* MgScNiCu (space group F-43m), neutral Ni-on-Mg antisite, 32-atom cell, from the pure elements: HSE06 (remark: doubtful: it includes the strain energy of another functional's geometry) energy of formation 0.58 eV